r²SCAN predicts that monoclinic Ti6C3N (space group C2) has an average Ti-site bond length (4 nearest neighbors) of 2.120 Å.
MACE-MPA-0 (machine-learned potential) gives rhombohedral CsTcF6 (space group R-3m) a G_Hill of 9.77 GPa, a VRH-averaged elastic modulus E of 24.26 GPa, a stiffness matrix element C11 of 29.06 GPa, a stiffness matrix element C12 of 11.81 GPa, a stiffness matrix element C13 of 5.50 GPa and a stiffness matrix element C33 of 36.99 GPa.
r²SCAN gives monoclinic LuCoGaO4 (space group Cm) a mean atomic volume of 11.9 Å^3/atom.
r²SCAN predicts that hexagonal Mn3GeSn2 (space group P6/mmm) (antiferromagnetic order between adjacent (0001) planes) has a density of states within about 0.4 eV of the Fermi energy of 0.578 states/eV per atom, a largest atomic spin magnetic moment of 2.948 μB and a ΔE vs. FM start of 14.44 meV per Mn atom.
M06-HF gives triclinic ordered AuAl0.5Ga0.5S0.5Se1.5 (space group P1) (using the Ag2AlGaSSe3 cell parameters) a calculated E_g of 7.20 eV.
MACE-MPA-0 (machine-learned potential) gives Pb3S2Te (space group P-3m1) (P3m1 order with 17% unlike pairs) a total energy minus that of the P-3m1 configuration in which 33% of pairs are unlike of 2.744 meV per atom.
PBEsol gives orthorhombic KAg2PSe4 (space group I222) (remark: without LO-TO splitting) a highest Γ-point phonon frequency of 405 cm⁻¹.
r²SCAN+D3(BJ)+SOC predicts that tetragonal Sc4AsSe3 (space group I4/mmm) has a formation energy per atom of -1.85 eV/atom.
r²SCAN gives tetragonal MgScTa (space group I4mm) (using the MgScZr cell parameters) a calculated E_g of 0.00 eV.
r²SCAN+rVV10 gives rhombohedral Sb2B2N3P (space group R3m) (remark: doubtful: the average over energy may be far from the value at the Fermi level itself, and can even change the other way) a density of states within about 0.2 eV of the Fermi energy of 0.250 states/eV per atom.
MGGAC gives monoclinic LaY5Bi6 (space group C2/m) a density of states within about 0.4 eV of the Fermi energy of 0.106 states/eV per atom.
HSE06 gives Ti5Mo4Ni (space group P4/mmm) a density of states within about 0.2 eV of the Fermi energy of 1.005 states/eV per atom.